tetragonal SmOBr in P4/nmm; DFT-HSE06; net magnetic moment 1.67 μB/atom
monoclinic Al4NAs3 in C2, neutral As vacancy (site 1 of 2), 48-atom supercell, elemental reference states; DFT (LDA) (remark: doubtful: it includes the strain energy of another functional's geometry); formation energy 1.77 eV